1. RuTe5 (Cmmm): AM05 (remark: doubtful: it includes the strain energy of another functional's geometry) E_f 0.05 eV/atom
2. CsInBiH (P3m1): RPA@r2SCAN E_f -0.31 eV/atom
3. Sr2Au6Sn (Fm-3m): r²SCAN E_f -0.57 eV/atom
4. In4Ga3As6Sb (R3m): r2SCAN+SOC (remark: doubtful: it includes the strain energy of another functional's geometry) E_f -0.36 eV/atom
5. LiGe2P3 (Cm): PET-OMat-S (machine-learned potential) E_f -0.12 eV/atom
6. Ag2CuSbTe4 (I-42m): BEEF-vdW E_f -0.03 eV/atom
7. Ge5STe4 (R-3m): r²SCAN E_f -0.01 eV/atom
8. Ag2HgSiSe4 (Pmn21): GGA-PBEsol E_f -0.23 eV/atom